Simulation summary

Calculations on Ni3Pt (P6_3/mmc, No. 194) with DFT-PBEsol yield a formation energy of 0.0 eV/atom.

With DFT (LDA), we obtain for UPS (P4/nmm, No. 129) a density of states within about 0.2 eV of the Fermi level of 1.778 states/eV per atom, a spin polarisation near the Fermi level of 55.26 % and a largest spin moment on one atom of 1.661 μB. Experiment gives UPS (P4/nmm) an ordered moment of 1.6 μB (ZrSiS type, for U).

With DFT (LDA), we obtain for a neutral Cu antisite on the Y site in Mg3Y3CuGe2 (P-62m, No. 189) (27-atom cell, from the pure elements) (remark: doubtful: it includes the strain energy of another functional's geometry) a formation energy of 3.1 eV.

Calculations on a neutral O vacancy (next to 1 Ta) in FeTa2O6 (C2/m) (36-atom cell, from the pure elements) with DFT-HSE06 (remark: doubtful: it includes the strain energy of another functional's geometry) yield a formation energy of 6.6 eV.